Calculated properties

compound & symmetry & system & experiment & theory & remark & result \\
\hline
Au-Cu-Al compound Au₆CuAl₂ & Fmmm, No. 69 & (010) surface plane, film thickness 11.2 Å & - & r2SCAN+D3(BJ)-ATM & - & work function Φ 4.60 eV \\
L12 Ni₃In & - & ruthenium at the indium position, sublattice concentration 1/8 & - & PBEsol & - & energy of substitution 0.38 eV \\
Ca-Zr-Ir compound CaZrIr₂ & P4/mmm, No. 123 & (110) surface plane, film thickness 4.5 Å & - & r²SCAN & - & work function Φ 3.56 eV \\
barium gold tin germanide Ba₂Au₃Sn₄Ge & P-4m2, No. 115 & neutral tin-on-gold antisite (5-fold site), 30-atom host supercell & - & PBEsol & - & density of states N(E) averaged over approximately E_F ± 0.4 eV 0.339 states/eV per atom \\
ordered Ga₀.₅Al₀.₅Bi & R3m, No. 160 & tellurium at the bismuth position (next to 3 Al and 1 Ga), sublattice concentration 1/14 & - & MS-PBEl & doubtful: it includes the strain energy of another functional's geometry & energy of substitution -0.44 eV \\
Gd-Pd-Bi compound GdPdBi & - & slab model of the (110) surface, thickness ≈ 12 Å & - & HSE12s & - & magnetization M 2.35 μ_B/atom \\
Pd-Au compound Pd₄Au₃ & Immm, No. 71 & (010) surface plane, film thickness 3.9 Å & - & PBEsol & - & density of states N(E) averaged over approximately E_F ± 0.2 eV 1.178 states/eV per atom \\
Ru-Co-Ni-Al compound RuCo₂Ni₃Al₆ & Pmm2, No. 25 & - & - & MACE-MPA-0 (machine-learned potential) & - & compression modulus 179 GPa \\
rock-salt TiN & Fm-3m & Li substituting for Ti, 1 in 16 & - & r²SCAN & - & density of states N(E) averaged over approximately E_F ± 0.4 eV 0.390 states/eV per atom \\
manganese cobalt germanide Mn₂Co₃Ge & P-3m1, No. 164 & (10-10) surface plane, film thickness 10.4 Å & - & HSE06 & - & density of states N(E) averaged over approximately E_F ± 0.2 eV 0.243 states/eV per atom; electron spin polarization in an energy window around E_F 11.36 %; largest local spin magnetic moment μ_spin 4.052 μ_B \\
Mo & - & substitutional sodium, sublattice concentration 1/32 & - & PBEsol & doubtful & density of states N(E) averaged over approximately E_F ± 0.4 eV 0.588 states/eV per atom \\
strontium nickel tin germanide SrNiSn₂Ge & I4mm, No. 107 & neutral strontium monovacancy, 25-atom simulation cell, with respect to the elemental phases & - & HSE06 & doubtful: it includes the strain energy of another functional's geometry & formation energy 2.94 eV \\
Pd4Mg3Al & Im-3m & - & - & EAM (force field) & - & cell volume per atom 17.4 Å³ per atom \\
rutile HfO₂ & - & (001) surface plane, film thickness 9.6 Å & - & r²SCAN & - & ionization potential 6.24 eV \\
CdI2-type HfS₂ & - & - & band gap 1.96 eV & revPBE0 & - & calculated maximum gap around the Fermi energy 2.597 eV; calculated highest occupied to lowest unoccupied eigenvalue gap 2.597 eV \\
chalcopyrite CdSnAs2 & I-42d & Sb substituting for Sn, 1 in 8 & - & MS-B86bl & - & calculated highest occupied to lowest unoccupied eigenvalue gap 0.000 eV \\
CuGaSiSe₄ & I-4, No. 82 & - & - & r²SCAN & - & unit-cell parameter a 5.628 Å; c 10.28 Å \\
ordered Ir₂RhCoAl₃.₅Ga₀.₅ & Cm, No. 8 & middle dopant–dopant configuration & - & HISS & doubtful: it includes the strain energy of another functional's geometry & defect pairing energy (negative when pairing is favourable) -0.006 eV \\
RbFeS₂O₈ & P-3, No. 147 & fluorine at the oxygen position (4-fold site), sublattice concentration 1/24 & - & r²SCAN & not the ground state & energy of substitution -0.21 eV \\
ordered Cs₀.₅Li₀.₅I & P4/nmm, No. 129 & - & - & rev-vdW-DF2 & - & E_f -1.68 eV per atom \\
cesium vanadium chloride CsVCl₆ & C2/m, No. 12 & - & - & HSE06 & - & calculated E_gap 2.07 eV \\
barium magnesium arsenide Ba₃Mg₂As₄ & C2/m, No. 12 & - & - & TPSS & doubtful: it includes the strain energy of another functional's geometry & E_f -1.09 eV per atom \\
Pd-Ag-Ga compound Pd₂AgGa & - & slab model of the (110) surface, approx. thickness 8 Å, Cd instead of the outermost Ag & - & LDA & - & work function Φ 4.78 eV \\
ordered Ga₀.₇₅Al₀.₂₅N & R3m, No. 160 & sulfur at the nitrogen position (site 4 of 4), sublattice concentration 1/16 & Ga0.75Al0.25N (alloy): optical gap 4.2 eV (film, nanostructure, 10 K, approximate absorption edge, waveguide layer in GaN quantum dot heterostructure, photoluminescence excitation) & r²SCAN & - & calculated maximum gap around the Fermi energy 1.887 eV; calculated highest occupied to lowest unoccupied eigenvalue gap 0.000 eV \\